First-principles data

Sc2Sb2Se3Te3 in Pm by r2SCAN+D3(BJ) => V/N 28 Å³ per atom
SnGe4Si7 in P3m1, +1.5% biaxial strain in the (0001) plane by PET-OMat-S (machine-learned potential) => V/N 23 Å³ per atom